Simulation summary

Crystal  Symmetry  Case  Functional  Remark  VBM depth below vacuum [eV]  expt.
In₂SeS  P6₃mc, no. 186  atomically thin sheet, 2 ML  optB88-vdW  doubtful  6.33  -
wurtzite InSb  P63mc  (11-20) surface, 9.2 Å film  HSE06 hybrid DFT  -  5.14  InSb (F-43m): ionisation energy 4.77 eV (photothreshold)
Ge₂Bi₃SbTe₈  Pm, no. 6  atomically thin sheet, 2 ML  rev-vdW-DF2  doubtful  4.93  -
MgCdSe₂ (magnesium cadmium selenide)  Pmn2₁, no. 31  (100) face, slab thickness = 8.5 Å  DFT (PBE)  -  6.01  -
(11-20)-oriented sodium bismuth disulfide surface  R-3m, no. 166  slab thickness = 4.0 Å  PBE+D3(BJ)  -  4.86  -
sodium iodide  -  thin (110)-oriented layer, thickness t ≈ 11 Å  HSE06@PBE  -  6.20  -
(11-20)-oriented 2H-aluminium phosphide surface  -  slab thickness = 5.8 Å  DFT (PBEsol)  -  5.79  -
(010)-oriented silicon dioxide surface  Pna2₁, no. 33  slab thickness = 14.2 Å  SCAN  -  8.43  SiO2 (amorphous): ionisation energy 9.4 eV
Ga₄Se₃S  Cm, no. 8  atomically thin sheet, layer count 1  DFT-LDA  doubtful  5.88  -
AlInO₃ (aluminum indium oxide)  R3c, no. 161  (11-20) face, slab thickness = 7.7 Å  DFT (PBEsol)  -  6.62  -
rock-salt LiCl  Fm-3m  (110) surface, 5.4 Å film  HSE06@PBE  -  7.33  -
platinum(IV) sulfide  P-3m1, no. 164  atomically thin sheet, layer count 1  rev-vdW-DF2  -  6.46  -
W₃S₄Se₂  Cm, no. 8  atomically thin sheet, layer count 1  DFT (PBE)  doubtful  5.72  -
lithium aluminum tetrafluoride  -  thin (110)-oriented layer, thickness t ≈ 9 Å  DFT (PBE)  -  9.64  -
CrPSe4  C2/m  sheet, 1 layer  HSE06 hybrid DFT  -  6.01  -
MnSb₂F₁₂  P-1, no. 2  atomically thin sheet, 2 ML  rVV10  -  7.94  -
Bi₂Sb₂S₃Te₃  -  atomically thin sheet  PW91  -  5.57  -
(010)-oriented monoclinic zirconium oxide surface  -  slab thickness = 7.8 Å  vdW-DF-cx  -  3.56  -
(100)-oriented KH₂N surface  P4₂/ncm, no. 138  slab thickness = 5.0 Å  r2SCAN meta-GGA  -  3.60  -
SrMg₂FeH₈ (strontium magnesium iron hydride)  P-3m1, no. 164  (10-10) face, slab thickness = 3.9 Å  MS2  doubtful  4.17  -
coloradoite (mercuric telluride)  -  (110) face, slab thickness = 6.9 Å  HSE06 hybrid DFT  -  5.29  HgTe (F-43m): ionisation energy 5.5 eV (photoelectric threshold)
(110)-oriented NaCl-type caesium iodide surface  -  slab thickness = 8.3 Å  HSE06@PBE  -  5.65  CsI (Pm-3m): ionisation energy 6.45 eV (photoelectric threshold)
(11-20)-oriented Al₂NP surface  P3m1, no. 156  slab thickness = 3.5 Å  HSE06 hybrid DFT  -  6.37  -
Sc₃In₂N₅ (scandium indium nitride)  I4/mmm, no. 139  (110) face, slab thickness = 6.8 Å  DFT (PBEsol)  -  4.14  -